At the DFT (r2SCAN) level, LaY₂Si (space group R3̄m, No. 166) shows a density of 4.31 g/cm3, an energy relative to competing phases of 308 meV per atom, an E_coh per atom of 4.42 eV/atom and a DOS at the Fermi level of 0.94 per eV per atom.

At the hybrid DFT (HSE06) level, TlNbOF₄ (space group Pbcm, No. 57) shows a theoretical direct band gap of 4.18 eV and a bandgap calculated with spin–orbit coupling (SOC) of 4.07 eV.

According to r2SCAN+rVV10, germania (GeO₂) (space group I4̄m2, No. 119) has a magnetization M of 0.00 μB per atom.

According to rev-vdW-DF2, Li₂MgF₄ (space group C2/m, No. 12) has an energy relative to competing phases of 23 meV per atom.

According to DFT (r2SCAN), Zr₂PtN (space group Cmcm, No. 63) has a density of 10.52 g/cm3, an energy relative to competing phases of 107 meV per atom, an E_coh per atom of 6.93 eV/atom and a DOS at the Fermi level of 0.70 per eV per atom.

According to an independent-particle absorption spectrum (r2SCAN, shifted to HSE06's gap), barium hexaselenohypodiphosphate (Ba₂P₂Se₆) (space group P2₁/c, No. 14) has a Δn at 589 nm of 0.137, a refractive index at 589 nm of 2.52 and a theoretical blueshift of the optical absorption onset from the electronic band gap of 0.19 eV.

At the r2SCAN+rVV10 level, beta-gallium(II) selenide shows a density of 5.04 g/cm3, an energy relative to competing phases of -90 meV per atom and an E_coh per atom of 3.54 eV/atom. As measured, GaSe (P63/mmc) has a density of 5.03 g/cm³ (hexagonal).

At the DFT (r2SCAN) level, YHfSb (space group I4/mmm, No. 139) shows an E_f of -0.83 eV/atom.

At the r2SCAN+rVV10 level, In₂O₂ICl (space group Pmm2, No. 25) shows an electron effective mass m* of 0.29 mₑ.

At the DD-r2SCANH with spin-orbit coupling level, Na₂NiSe₂ (space group Cmc2₁, No. 36) shows a bandgap difference (lowest direct − fundamental, DD-r2SCANH) of 0.49 eV.

At the phonons alone in r2SCAN, at 300 K level, ScTiAl₆ (space group P4/mmm, No. 123) shows an electron mean free path λ at room temperature (r2SCAN) of 15.0 nm.

According to DFT (r2SCAN), LiAgBr2 (space group P-4m2) has a magnetization M of 0.00 μB per atom.

According to r2SCAN+rVV10, orthorhombic cesium alanate has an E_f of -0.30 eV/atom. Experimentally, CsAlH4 (phase not stated) has a formation enthalpy of -164.8 kJ/mol (single crystal).

According to hybrid DFT (HSE06), Nd2MgTi4O12 (space group Pm) (remark: 4f levels left out) has a theoretical direct band gap of 4.53 eV.

According to r2SCAN+rVV10, LiTlBi2 (space group P4/mmm) has a density of 9.34 g/cm3, an energy relative to competing phases of 77 meV per atom, an E_coh per atom of 2.41 eV/atom and a DOS at the Fermi level of 0.38 per eV per atom.

At the r2SCAN+rVV10 level, NaAgO₂ (space group Pnma, No. 62) shows an average volume per atom of 12.6 Å3/atom.

According to r2SCAN+rVV10, CsScSn2O6 (space group Immm) has an E_f of -2.38 eV/atom.

At the r2SCAN, Reuss's bound at 300 K level, Nb₅Co₃B₁₀ (space group C2/m, No. 12) shows a Reuss bulk modulus K_R at room temperature (r2SCAN) of 283 GPa.

At the r2SCAN+rVV10 level, Sr₃Sc₂O₅Te (space group P4/mmm, No. 123) shows an average volume per atom of 17.1 Å3/atom.

At the DFT (r2SCAN) level, LiAuC2 (space group P-6m2) shows a pure quadrupole resonance frequency of ⁷Li of 0.097 MHz and a quadrupole coupling constant C_Q of ⁷Li of 0.194 MHz.

At the DFT (PBEsol) level, LiCaPd₂H₆ (space group Fm3̄m, No. 225) shows an average volume per atom of 9.2 Å3/atom.

According to harmonic phonons (r2SCAN, with PBEsol's Born charges), Cu2OF2 (space group C2/c) has a frequency of the lowest-lying optic mode at the Brillouin-zone centre (r²SCAN, imaginary taken as negative) of 75 cm⁻¹, a largest vibrational wavenumber at the Brillouin-zone centre (r2SCAN, LO shift omitted) of 660 cm⁻¹, a r2SCAN minimum phonon frequency ω_min over cell-doubling modes (< 0 if imaginary) of 52 cm⁻¹, a phonon ω_min (r2SCAN, negative if imaginary, else 0) of 0 cm⁻¹, an ω_max (r2SCAN) of 664 cm⁻¹ and a mean vibrational frequency from the r²SCAN functional of 294 cm⁻¹.

According to at 0 K, the Pockels tensor, Cs₂NaSbF₆ (space group Fm3̄m, No. 225) has a maximum clamped Pockels coefficient r^S of 0.00 pm/V, a max. n³r^S/ε (ε parallel to the field) of 0.00 pm/V and a clamped n³r along the optimal direction of 0.0 pm/V.

At the Boltzmann equation in PET-MAD (on a structure that the potential relaxed and DFT didn't) level, HgHfB₂O₆ (space group R3̄, No. 148) (temperature: 300) shows a mean phonon thermal conductivity κ_ph at room temperature from the Peierls-Boltzmann equation with a learned interatomic potential of 3.90 W m-1 K-1, a MLIP-BTE lattice thermal conductivity κ_L in the best-conducting direction at room temperature of 4.30 W m-1 K-1, a lowest principal lattice thermal conductivity (LTC) at room temperature from a phonon BTE calculation with a machine learning potential (MLP) of 3.10 W m-1 K-1, an anisotropy factor κ_lat(max)/κ_lat(min) at room temperature from the BTE with MLIP force constants of 1.42, an isotopically pure mean κ_L at room temperature (MLIP, BTE) of 4.00 W m-1 K-1 and a mean relative phonon linewidth at room temperature (BTE, machine-learning potential) of 2.2 %.

At the optB86b-vdW level, BiSnBr (space group P3m1) shows a magnetization M of 0.00 μB per atom.

At the DFT (r2SCAN) level, RbHfF₅ (space group Cmce, No. 64) shows a density of 5.71 g/cm3, an energy relative to competing phases of -24 meV per atom and an E_coh per atom of 5.50 eV/atom.

At the DFT (r2SCAN) level, Pd₃CdPb₂ (space group P6/mmm, No. 191) shows an E_f of -0.28 eV/atom.

At the r2SCAN, of the electrons alone level, BaBr2Cl4 (space group I422) shows an index of refraction of 2.021.

According to r2SCAN, from the optical spectrum, Cu₅Zn₄Ga (space group C2/m, No. 12) has an intraband plasma frequency of 8.94 eV.

According to DFT (r2SCAN), RbBa₂Ge₂Cl (space group Cmmm, No. 65) has an E_f of -1.19 eV/atom.

According to a learned potential, on a structure that the potential relaxed and DFT didn't, Lu2GeSe4 (space group Imma) has a volume of the MLFF-optimized structure without DFT optimization of 25.26 Å3/atom, a MLIP formation energy (MLIP-relaxed structure, no DFT relaxation) of -1.517 eV/atom and a MLP-predicted formation energy with respect to competing phases for a structure relaxed by the MLP only, without DFT of 78 meV per atom.

At the DFT (r2SCAN) level, ZrAs2 (space group Pnma) shows a resistivity ρ at 300 K of 54.7 μΩ-cm.